Relaxed structures from a DFT study of Sb on Ru's site at the basal ⟨a⟩ edge dislocation in Ru (P63/mmc)

They can include metastable forms and reference structures, such as a clean host or a free molecule. Learned potentials proposed many of the starting structures, and made any amorphous part.

The defect in the dipole's cell (Ru743Sb), relaxed in PBEsol with the first 500 atoms held:
744
Lattice="41.8698 0 0 0.0729 25.5336 2.3305 0 0 9.3219" pbc="T T T"
Ru 9.901 5.577 0.554
Ru 15.733 1.311 0.733
Ru 7.262 1.406 0.698
Ru 10.095 1.443 0.69
Ru 12.938 1.419 0.696
Ru 16.022 5.474 0.738
Ru 13.245 5.621 0.669
Ru 26.88 0.746 0.822
Ru 29.653 0.678 0.839
Ru 24.102 0.865 0.804
Ru 21.319 1.009 0.784
Ru 18.534 1.159 0.763
Ru 26.981 4.971 0.786
Ru 24.264 5.072 0.781
Ru 21.541 5.201 0.775
Ru 18.815 5.339 0.767
Ru 8.628 3.496 1.405
Ru 11.547 3.532 1.365
Ru 31.076 15.544 1.428
Ru 28.512 15.559 1.446
Ru 20.036 3.173 1.536
Ru 17.249 3.324 1.504
Ru 14.428 3.473 1.461
Ru 25.691 7.139 1.548
Ru 28.376 7.061 1.546
Ru 28.44 11.312 1.517
Ru 25.809 11.398 1.529
Ru 23.187 11.537 1.545
Ru 25.926 15.669 1.498
Ru 23.345 15.846 1.531
Ru 28.304 2.821 1.577
Ru 25.554 2.906 1.566
Ru 22.799 3.031 1.552
Ru 23.013 7.254 1.551
Ru 20.35 7.39 1.56
Ru 17.712 7.539 1.58
Ru 15.136 7.723 1.636
Ru 20.576 11.691 1.563
Ru 17.971 11.848 1.583
Ru 15.368 11.998 1.605
Ru 7.533 12.089 1.621
Ru 10.146 12.115 1.636
Ru 12.755 12.094 1.623
Ru 20.738 16.004 1.55
Ru 18.112 16.15 1.561
Ru 4.835 16.262 1.568
Ru 7.493 16.35 1.574
Ru 15.468 16.273 1.569
Ru 10.153 16.38 1.577
Ru 12.812 16.356 1.575
Ru 12.62 7.874 1.74
Ru 10.159 7.818 1.769
Ru 11.422 5.6 2.842
Ru 8.68 5.588 2.918
Ru 28.592 17.646 2.932
Ru 31.086 17.719 2.886
Ru 33.555 17.657 2.933
Ru 8.665 1.425 3.028
Ru 11.523 1.447 3.008
Ru 14.332 1.374 3.049
Ru 28.467 13.443 3.032
Ru 26.085 17.808 3.018
Ru 36.075 17.835 3.034
Ru 25.491 0.802 3.143
Ru 22.711 0.936 3.125
Ru 19.927 1.083 3.104
Ru 17.135 1.235 3.081
Ru 28.34 4.937 3.118
Ru 25.622 5.018 3.114
Ru 22.904 5.135 3.109
Ru 20.179 5.269 3.102
Ru 17.424 5.408 3.087
Ru 14.637 5.551 3.055
Ru 28.409 9.181 3.082
Ru 25.753 9.265 3.088
Ru 23.11 9.389 3.096
Ru 20.483 9.535 3.108
Ru 17.877 9.694 3.126
Ru 25.853 13.541 3.052
Ru 23.251 13.691 3.074
Ru 20.646 13.848 3.094
Ru 18.035 14.002 3.112
Ru 15.413 14.139 3.127
Ru 7.516 14.218 3.138
Ru 12.781 14.225 3.141
Ru 10.149 14.255 3.145
Ru 23.505 17.998 3.076
Ru 38.666 18.003 3.083
Ru 20.871 18.149 3.099
Ru 41.309 18.143 3.099
Ru 2.106 18.274 3.105
Ru 18.208 18.285 3.106
Ru 4.784 18.389 3.108
Ru 15.529 18.399 3.109
Ru 7.47 18.469 3.11
Ru 10.157 18.503 3.111
Ru 12.845 18.476 3.11
Ru 23.964 22.217 3.147
Ru 21.185 22.365 3.122
Ru 1.918 22.499 3.104
Ru 18.419 22.509 3.104
Ru 4.67 22.621 3.091
Ru 15.664 22.633 3.09
Ru 7.418 22.709 3.08
Ru 10.166 22.745 3.076
Ru 12.916 22.717 3.08
Ru 28.269 0.706 3.165
Ru 15.295 9.866 3.158
Ru 7.577 9.971 3.202
Ru 10.145 9.992 3.228
Ru 12.716 9.982 3.209
Ru 26.804 22.048 3.212
Ru 35.439 22.073 3.187
Ru 29.651 22.044 3.258
Ru 32.563 22.01 3.283
Ru 10.095 3.496 3.707
Ru 12.965 3.523 3.729
Ru 15.847 3.402 3.819
Ru 7.219 3.535 3.766
Ru 29.798 15.538 3.765
Ru 32.359 15.541 3.765
Ru 27.219 15.601 3.803
Ru 24.638 15.758 3.849
Ru 6.004 24.78 3.836
Ru 14.339 24.794 3.835
Ru 8.776 24.852 3.818
Ru 11.563 24.857 3.816
Ru 26.929 2.857 3.902
Ru 24.178 2.965 3.89
Ru 21.42 3.101 3.875
Ru 18.645 3.248 3.851
Ru 27.032 7.095 3.877
Ru 24.351 7.192 3.88
Ru 21.679 7.32 3.885
Ru 19.028 7.463 3.896
Ru 16.419 7.627 3.931
Ru 27.124 11.348 3.852
Ru 24.496 11.463 3.868
Ru 21.881 11.614 3.884
Ru 19.273 11.769 3.903
Ru 16.671 11.926 3.925
Ru 14.065 12.057 3.946
Ru 22.046 15.927 3.871
Ru 19.427 16.079 3.886
Ru 3.511 16.205 3.895
Ru 16.792 16.215 3.895
Ru 6.163 16.311 3.901
Ru 14.141 16.321 3.902
Ru 8.823 16.374 3.906
Ru 11.482 16.376 3.906
Ru 25.163 20.055 3.914
Ru 37.018 20.067 3.911
Ru 22.414 20.2 3.89
Ru 39.795 20.197 3.889
Ru 0.649 20.329 3.881
Ru 19.677 20.339 3.882
Ru 3.369 20.455 3.876
Ru 16.955 20.466 3.876
Ru 6.086 20.557 3.871
Ru 8.803 20.618 3.868
Ru 11.521 20.618 3.868
Ru 14.239 20.567 3.871
Ru 25.485 24.225 3.919
Ru 22.684 24.381 3.895
Ru 19.899 24.53 3.872
Ru 17.116 24.674 3.852
Ru 13.884 7.835 4.021
Ru 8.841 12.116 3.961
Ru 11.449 12.112 3.962
Ru 34.244 19.921 3.964
Ru 28.156 19.956 4.011
Ru 28.278 24.123 3.964
Ru 31.118 24.094 3.968
Ru 8.9 7.882 4.086
Ru 11.399 7.853 4.086
Ru 30.942 19.965 4.109
Ru 10.269 5.571 5.209
Ru 29.826 17.681 5.232
Ru 32.326 17.655 5.23
Ru 13.051 5.58 5.301
Ru 27.34 17.704 5.299
Ru 34.816 17.721 5.333
Ru 21.319 1.009 5.445
Ru 18.533 1.158 5.423
Ru 15.732 1.314 5.398
Ru 7.263 1.408 5.362
Ru 10.099 1.441 5.35
Ru 12.938 1.415 5.354
Ru 26.981 4.971 5.446
Ru 24.264 5.072 5.442
Ru 21.542 5.2 5.436
Ru 18.805 5.34 5.428
Ru 16.055 5.485 5.403
Ru 27.08 9.217 5.416
Ru 24.429 9.324 5.422
Ru 21.794 9.461 5.431
Ru 19.177 9.613 5.447
Ru 29.773 13.424 5.356
Ru 27.157 13.481 5.372
Ru 24.552 13.614 5.393
Ru 21.949 13.77 5.415
Ru 19.341 13.926 5.434
Ru 24.804 17.913 5.388
Ru 37.364 17.922 5.394
Ru 22.193 18.076 5.422
Ru 39.986 18.074 5.423
Ru 0.77 18.21 5.434
Ru 19.542 18.219 5.433
Ru 3.444 18.335 5.437
Ru 16.87 18.346 5.438
Ru 6.126 18.435 5.439
Ru 14.188 18.442 5.44
Ru 8.813 18.493 5.441
Ru 11.502 18.498 5.441
Ru 0.54 22.431 5.442
Ru 19.799 22.439 5.442
Ru 3.295 22.563 5.428
Ru 17.041 22.574 5.428
Ru 6.044 22.671 5.416
Ru 8.793 22.734 5.408
Ru 11.54 22.739 5.406
Ru 14.29 22.681 5.415
Ru 26.879 0.745 5.482
Ru 29.655 0.68 5.501
Ru 24.102 0.865 5.465
Ru 16.585 9.782 5.469
Ru 14.003 9.938 5.516
Ru 16.725 14.076 5.45
Ru 6.198 14.183 5.463
Ru 8.833 14.246 5.474
Ru 14.098 14.19 5.466
Ru 11.465 14.251 5.474
Ru 25.371 22.137 5.498
Ru 36.843 22.145 5.501
Ru 22.573 22.291 5.466
Ru 8.864 9.995 5.552
Ru 11.425 9.997 5.553
Ru 28.251 22.013 5.587
Ru 31.119 22.04 5.611
Ru 33.997 21.997 5.553
Ru 8.654 3.524 6.037
Ru 11.563 3.492 6.06
Ru 14.411 3.491 6.104
Ru 31.078 15.544 6.089
Ru 28.507 15.555 6.109
Ru 10.173 24.868 6.145
Ru 28.303 2.821 6.237
Ru 25.555 2.905 6.227
Ru 22.8 3.03 6.213
Ru 20.034 3.174 6.195
Ru 17.253 3.323 6.17
Ru 25.691 7.139 6.209
Ru 28.375 7.061 6.207
Ru 23.013 7.254 6.212
Ru 20.35 7.39 6.219
Ru 17.717 7.541 6.242
Ru 28.44 11.312 6.177
Ru 25.809 11.4 6.19
Ru 23.187 11.538 6.206
Ru 20.576 11.691 6.224
Ru 17.971 11.849 6.244
Ru 25.928 15.674 6.16
Ru 23.345 15.846 6.192
Ru 20.739 16.005 6.21
Ru 18.112 16.15 6.222
Ru 4.835 16.262 6.229
Ru 7.493 16.349 6.235
Ru 15.468 16.273 6.23
Ru 10.152 16.38 6.238
Ru 12.812 16.356 6.235
Ru 23.795 20.131 6.23
Ru 38.414 20.13 6.224
Ru 21.04 20.27 6.215
Ru 41.158 20.264 6.215
Ru 2.01 20.394 6.209
Ru 18.316 20.404 6.209
Ru 4.727 20.509 6.204
Ru 15.597 20.52 6.204
Ru 7.445 20.594 6.2
Ru 10.162 20.626 6.198
Ru 12.879 20.6 6.2
Ru 24.083 24.305 6.236
Ru 21.291 24.456 6.213
Ru 18.507 24.604 6.193
Ru 4.617 24.726 6.174
Ru 15.727 24.736 6.174
Ru 7.388 24.823 6.159
Ru 12.949 24.831 6.153
Ru 15.139 7.734 6.302
Ru 15.369 11.998 6.266
Ru 7.533 12.088 6.28
Ru 10.145 12.115 6.297
Ru 12.755 12.094 6.286
Ru 26.579 19.988 6.261
Ru 35.618 19.996 6.271
Ru 29.694 24.09 6.309
Ru 32.552 24.109 6.29
Ru 26.886 24.164 6.268
Ru 10.139 7.82 6.431
Ru 12.633 7.89 6.387
Ru 32.526 19.946 6.404
Ru 29.79 19.934 6.478
Ru 8.727 5.606 7.514
Ru 31.066 17.72 7.548
Ru 11.46 5.591 7.553
Ru 33.562 17.645 7.607
Ru 28.604 17.662 7.579
Ru 17.135 1.237 7.741
Ru 8.673 1.441 7.674
Ru 11.529 1.432 7.689
Ru 14.325 1.382 7.705
Ru 14.614 5.551 7.693
Ru 28.409 9.181 7.743
Ru 25.753 9.266 7.749
Ru 28.466 13.443 7.695
Ru 25.854 13.541 7.713
Ru 23.251 13.691 7.735
Ru 26.087 17.817 7.684
Ru 36.074 17.832 7.694
Ru 23.509 18.001 7.739
Ru 38.669 18.001 7.742
Ru 7.418 22.709 7.742
Ru 10.167 22.744 7.737
Ru 12.915 22.716 7.74
Ru 28.265 0.705 7.822
Ru 25.493 0.8 7.807
Ru 22.712 0.935 7.785
Ru 19.926 1.083 7.765
Ru 28.34 4.937 7.779
Ru 25.622 5.018 7.775
Ru 22.904 5.135 7.77
Ru 20.178 5.269 7.763
Ru 17.427 5.41 7.752
Ru 23.109 9.389 7.757
Ru 20.483 9.535 7.768
Ru 17.878 9.694 7.788
Ru 15.296 9.871 7.82
Ru 20.646 13.849 7.755
Ru 18.035 14.002 7.772
Ru 15.413 14.14 7.789
Ru 7.516 14.219 7.8
Ru 12.781 14.225 7.801
Ru 10.149 14.255 7.806
Ru 20.871 18.149 7.758
Ru 41.309 18.143 7.761
Ru 2.105 18.275 7.767
Ru 18.207 18.285 7.767
Ru 4.785 18.389 7.769
Ru 15.53 18.399 7.77
Ru 7.469 18.47 7.771
Ru 10.158 18.503 7.772
Ru 12.845 18.476 7.771
Ru 23.968 22.215 7.813
Ru 21.182 22.366 7.782
Ru 1.919 22.499 7.765
Ru 18.419 22.508 7.765
Ru 4.671 22.622 7.751
Ru 15.664 22.633 7.752
Ru 7.572 9.978 7.861
Ru 10.147 9.992 7.889
Ru 12.711 9.979 7.872
Ru 32.588 22.04 7.914
Ru 26.789 22.065 7.855
Ru 35.429 22.061 7.863
Ru 29.669 22.006 7.952
Ru 7.233 3.523 8.403
Ru 10.09 3.501 8.373
Ru 12.978 3.547 8.415
Ru 29.799 15.545 8.422
Ru 32.359 15.534 8.429
Ru 21.419 3.101 8.536
Ru 18.647 3.249 8.515
Ru 15.836 3.402 8.469
Ru 27.032 7.094 8.539
Ru 24.351 7.193 8.541
Ru 21.679 7.32 8.545
Ru 27.124 11.346 8.514
Ru 24.496 11.464 8.529
Ru 21.881 11.613 8.545
Ru 27.218 15.601 8.463
Ru 24.641 15.761 8.508
Ru 22.045 15.927 8.533
Ru 19.428 16.078 8.547
Ru 39.789 20.197 8.549
Ru 0.649 20.33 8.542
Ru 19.678 20.338 8.543
Ru 3.37 20.455 8.537
Ru 16.956 20.466 8.537
Ru 6.086 20.557 8.532
Ru 8.803 20.615 8.529
Ru 11.521 20.622 8.529
Ru 14.238 20.566 8.532
Ru 19.899 24.531 8.533
Ru 17.116 24.675 8.513
Ru 6.003 24.781 8.498
Ru 8.778 24.85 8.479
Ru 14.338 24.793 8.495
Ru 11.565 24.858 8.479
Ru 26.929 2.857 8.563
Ru 24.178 2.964 8.551
Ru 19.03 7.463 8.559
Ru 16.42 7.631 8.595
Ru 19.273 11.769 8.564
Ru 16.671 11.928 8.587
Ru 8.841 12.112 8.62
Ru 11.449 12.118 8.625
Ru 14.064 12.053 8.607
Ru 3.511 16.204 8.556
Ru 16.792 16.216 8.557
Ru 6.163 16.312 8.562
Ru 14.141 16.32 8.564
Ru 8.823 16.373 8.567
Ru 11.483 16.377 8.567
Ru 27.972 19.916 8.646
Ru 34.109 19.956 8.64
Ru 25.195 20.064 8.578
Ru 37.046 20.061 8.569
Ru 22.405 20.2 8.551
Ru 28.279 24.119 8.621
Ru 31.122 24.092 8.628
Ru 25.484 24.228 8.584
Ru 22.684 24.38 8.554
Ru 13.888 7.837 8.66
Ru 8.905 7.877 8.739
Ru 11.405 7.865 8.753
Ru 31.312 19.96 8.766
Ru 29.821 17.669 9.887
Ru 32.321 17.66 9.899
Ru 29.773 13.418 10.015
Ru 27.158 13.485 10.033
Ru 27.336 17.702 9.981
Ru 34.813 17.72 9.978
Ru 24.803 17.91 10.046
Ru 27.08 9.218 10.076
Ru 24.429 9.323 10.083
Ru 21.794 9.461 10.093
Ru 19.177 9.613 10.107
Ru 16.581 9.779 10.133
Ru 24.551 13.611 10.053
Ru 21.949 13.771 10.076
Ru 19.341 13.926 10.095
Ru 16.725 14.075 10.112
Ru 6.198 14.181 10.124
Ru 8.833 14.248 10.134
Ru 11.465 14.249 10.136
Ru 14.098 14.192 10.126
Ru 37.364 17.924 10.055
Ru 22.192 18.076 10.081
Ru 39.985 18.074 10.086
Ru 0.77 18.21 10.094
Ru 19.542 18.219 10.095
Ru 3.444 18.335 10.098
Ru 16.87 18.346 10.099
Ru 6.126 18.434 10.101
Ru 14.188 18.444 10.101
Ru 8.813 18.495 10.102
Ru 11.502 18.497 10.102
Ru 22.571 22.291 10.124
Ru 0.54 22.431 10.102
Ru 19.8 22.439 10.104
Ru 3.295 22.563 10.089
Ru 17.041 22.575 10.089
Ru 6.044 22.671 10.077
Ru 8.793 22.735 10.068
Ru 11.541 22.739 10.069
Ru 14.289 22.68 10.076
Ru 14.004 9.938 10.177
Ru 8.863 10.001 10.21
Ru 11.424 9.991 10.218
Ru 28.238 21.991 10.223
Ru 33.982 22.011 10.238
Ru 25.381 22.137 10.17
Ru 36.852 22.145 10.153
Ru 31.124 22.035 10.268
Ru 4.617 24.724 10.837
Ru 15.725 24.739 10.833
Ru 7.392 24.823 10.816
Ru 12.953 24.833 10.817
Ru 10.167 24.869 10.807
Ru 26.602 19.988 10.945
Ru 35.639 19.993 10.914
Ru 23.791 20.129 10.887
Ru 38.411 20.131 10.888
Ru 21.041 20.27 10.877
Ru 41.159 20.264 10.876
Ru 2.01 20.394 10.87
Ru 18.316 20.404 10.87
Ru 4.728 20.509 10.865
Ru 15.597 20.52 10.865
Ru 7.445 20.593 10.861
Ru 10.162 20.626 10.859
Ru 12.88 20.6 10.861
Ru 26.892 24.157 10.934
Ru 24.082 24.303 10.898
Ru 21.292 24.456 10.874
Ru 18.506 24.604 10.854
Ru 29.687 24.105 10.951
Ru 32.544 24.093 10.967
Ru 29.75 19.946 11.086
Ru 32.478 19.928 11.131
Ru 4.474 1.297 0.74
Ru 4.178 5.47 0.748
Ru 7.106 5.578 0.68
Ru 32.438 0.683 0.838
Ru 35.21 0.746 0.819
Ru 37.986 0.858 0.804
Ru 40.771 0.998 0.785
Ru 1.682 1.145 0.762
Ru 29.697 4.914 0.788
Ru 32.412 4.918 0.787
Ru 35.128 4.971 0.782
Ru 37.842 5.06 0.782
Ru 40.578 5.186 0.777
Ru 1.437 5.331 0.765
Ru 0.199 3.161 1.536
Ru 2.968 3.309 1.513
Ru 5.791 3.47 1.456
Ru 31.061 7.032 1.545
Ru 33.743 7.063 1.546
Ru 36.442 7.143 1.55
Ru 39.115 7.254 1.543
Ru 31.071 11.28 1.511
Ru 33.703 11.315 1.517
Ru 36.335 11.411 1.529
Ru 38.963 11.547 1.545
Ru 33.649 15.556 1.456
Ru 36.23 15.687 1.504
Ru 38.817 15.855 1.535
Ru 41.43 16 1.55
Ru 31.049 2.79 1.58
Ru 33.797 2.822 1.575
Ru 36.541 2.9 1.565
Ru 39.3 3.024 1.552
Ru 41.775 7.387 1.557
Ru 2.56 7.529 1.576
Ru 5.152 7.698 1.621
Ru 41.582 11.694 1.559
Ru 2.319 11.838 1.58
Ru 4.922 11.984 1.602
Ru 2.191 16.14 1.56
Ru 7.665 7.888 1.709
Ru 5.602 5.536 3.047
Ru 31.077 13.42 3.021
Ru 33.688 13.447 3.036
Ru 36.597 0.795 3.142
Ru 39.379 0.931 3.122
Ru 0.292 1.069 3.103
Ru 3.075 1.22 3.083
Ru 5.878 1.365 3.05
Ru 31.055 4.909 3.119
Ru 33.771 4.938 3.116
Ru 36.485 5.01 3.109
Ru 39.209 5.126 3.107
Ru 0.07 5.257 3.098
Ru 2.808 5.399 3.093
Ru 31.067 9.156 3.079
Ru 33.726 9.185 3.081
Ru 36.382 9.279 3.084
Ru 39.032 9.398 3.091
Ru 41.667 9.541 3.102
Ru 2.408 9.682 3.121
Ru 36.299 13.556 3.051
Ru 38.905 13.695 3.077
Ru 41.516 13.852 3.093
Ru 2.261 13.993 3.11
Ru 4.884 14.128 3.126
Ru 38.25 22.214 3.148
Ru 41.03 22.359 3.12
Ru 31.043 0.667 3.172
Ru 33.827 0.707 3.158
Ru 4.994 9.849 3.15
Ru 4.377 3.385 3.817
Ru 37.755 7.194 3.825
Ru 40.47 7.32 3.829
Ru 29.756 11.286 3.843
Ru 32.387 11.289 3.843
Ru 34.941 15.612 3.811
Ru 29.677 2.797 3.911
Ru 32.423 2.798 3.909
Ru 35.169 2.856 3.901
Ru 37.92 2.945 3.876
Ru 40.682 3.078 3.862
Ru 1.579 3.235 3.857
Ru 29.718 7.038 3.876
Ru 32.402 7.04 3.875
Ru 35.093 7.096 3.878
Ru 1.237 7.456 3.895
Ru 3.863 7.608 3.921
Ru 35.021 11.353 3.853
Ru 37.652 11.49 3.856
Ru 40.275 11.633 3.872
Ru 1.016 11.765 3.899
Ru 3.62 11.914 3.922
Ru 6.226 12.044 3.942
Ru 37.519 15.778 3.851
Ru 40.12 15.933 3.873
Ru 0.874 16.075 3.886
Ru 36.745 24.231 3.919
Ru 39.541 24.374 3.893
Ru 0.453 24.52 3.873
Ru 3.231 24.661 3.854
Ru 6.409 7.81 3.983
Ru 33.952 24.122 3.956
Ru 40.771 0.999 5.444
Ru 1.685 1.143 5.424
Ru 4.475 1.294 5.398
Ru 29.697 4.917 5.449
Ru 32.409 4.916 5.449
Ru 35.123 4.963 5.445
Ru 37.82 5.007 5.425
Ru 40.605 5.136 5.419
Ru 1.435 5.324 5.428
Ru 4.209 5.464 5.407
Ru 6.977 5.612 5.356
Ru 29.737 9.161 5.411
Ru 32.393 9.16 5.411
Ru 35.051 9.23 5.414
Ru 37.687 9.392 5.404
Ru 40.375 9.533 5.41
Ru 1.11 9.613 5.443
Ru 32.379 13.42 5.355
Ru 34.993 13.496 5.375
Ru 37.603 13.625 5.394
Ru 40.212 13.779 5.415
Ru 0.955 13.924 5.433
Ru 3.572 14.063 5.448
Ru 32.439 0.68 5.499
Ru 35.207 0.743 5.481
Ru 37.987 0.86 5.463
Ru 3.71 9.761 5.465
Ru 6.282 9.925 5.505
Ru 39.645 22.288 5.46
Ru 5.782 3.459 6.131
Ru 33.644 15.563 6.114
Ru 31.049 2.79 6.241
Ru 33.793 2.819 6.237
Ru 36.532 2.887 6.23
Ru 39.3 3.028 6.212
Ru 0.207 3.15 6.202
Ru 2.976 3.309 6.17
Ru 31.06 7.032 6.207
Ru 33.753 7.064 6.203
Ru 36.377 7.136 6.216
Sb 39.114 7.252 6.21
Ru 41.836 7.388 6.228
Ru 2.556 7.528 6.229
Ru 31.07 11.28 6.172
Ru 33.7 11.319 6.178
Ru 36.328 11.423 6.193
Ru 38.962 11.54 6.204
Ru 41.588 11.707 6.224
Ru 2.322 11.841 6.24
Ru 36.23 15.688 6.166
Ru 38.817 15.841 6.194
Ru 41.431 16.004 6.212
Ru 2.191 16.14 6.222
Ru 38.146 24.3 6.234
Ru 40.931 24.445 6.213
Ru 1.843 24.589 6.194
Ru 5.152 7.695 6.281
Ru 4.923 11.985 6.263
Ru 35.339 24.161 6.267
Ru 7.673 7.877 6.383
Ru 3.076 1.22 7.744
Ru 5.874 1.362 7.714
Ru 5.581 5.539 7.725
Ru 31.067 9.156 7.739
Ru 33.726 9.187 7.743
Ru 36.384 9.275 7.747
Ru 31.075 13.421 7.682
Ru 33.687 13.446 7.696
Ru 36.3 13.548 7.715
Ru 38.905 13.702 7.737
Ru 31.049 0.666 7.833
Ru 33.823 0.708 7.824
Ru 36.598 0.803 7.802
Ru 39.379 0.929 7.786
Ru 0.29 1.074 7.765
Ru 31.055 4.909 7.779
Ru 33.77 4.936 7.779
Ru 36.487 5.011 7.775
Ru 39.212 5.072 7.801
Ru 0.066 5.258 7.765
Ru 2.813 5.398 7.752
Ru 39.03 9.461 7.785
Ru 41.666 9.537 7.767
Ru 2.409 9.686 7.783
Ru 4.994 9.846 7.811
Ru 41.515 13.844 7.756
Ru 2.261 13.992 7.772
Ru 4.884 14.127 7.787
Ru 38.256 22.216 7.805
Ru 41.028 22.356 7.782
Ru 40.692 3.079 8.542
Ru 1.579 3.237 8.515
Ru 4.37 3.386 8.487
Ru 29.718 7.039 8.538
Ru 32.402 7.039 8.536
Ru 35.089 7.097 8.536
Ru 29.756 11.287 8.504
Ru 32.386 11.287 8.504
Ru 35.022 11.353 8.512
Ru 37.645 11.489 8.535
Ru 40.28 11.633 8.547
Ru 34.939 15.611 8.471
Ru 37.521 15.774 8.513
Ru 40.121 15.932 8.534
Ru 0.873 16.072 8.547
Ru 0.451 24.516 8.534
Ru 3.232 24.661 8.516
Ru 29.676 2.797 8.57
Ru 32.421 2.798 8.571
Ru 35.172 2.858 8.561
Ru 37.911 2.946 8.555
Ru 37.736 7.191 8.58
Ru 40.49 7.323 8.587
Ru 1.244 7.456 8.55
Ru 3.864 7.606 8.583
Ru 1.015 11.763 8.56
Ru 3.621 11.912 8.582
Ru 6.225 12.047 8.604
Ru 33.953 24.125 8.621
Ru 36.745 24.226 8.577
Ru 39.542 24.385 8.554
Ru 6.412 7.811 8.658
Ru 32.379 13.423 10.018
Ru 34.996 13.488 10.034
Ru 29.737 9.159 10.072
Ru 32.395 9.161 10.071
Ru 35.054 9.223 10.073
Ru 37.707 9.339 10.082
Ru 40.354 9.474 10.092
Ru 1.108 9.608 10.101
Ru 3.705 9.762 10.125
Ru 37.603 13.628 10.058
Ru 40.211 13.779 10.079
Ru 0.954 13.92 10.094
Ru 3.571 14.063 10.11
Ru 39.642 22.286 10.123
Ru 6.285 9.923 10.167
Ru 35.344 24.165 10.925
Ru 38.145 24.301 10.895
Ru 40.932 24.444 10.874
Ru 1.842 24.591 10.854
